Computed values

Q: What does DFT-r2SCAN give for intermetallic Sc5Pd4Cu (P4/mmm, No. 123)?
A: The mean Bader charge (Sc) is 1.58 e, the mean Bader charge (Pd) is -1.61 e and the mean Bader charge (Cu) is -1.44 e.

Task: estimate the DFT-r2SCAN result for intermetallic NiAu4Zn2 (I4/mmm, No. 139).
Answer: mean Bader charge (Ni) 0.20 e, mean Bader charge (Au) -0.37 e and mean Bader charge (Zn) 0.64 e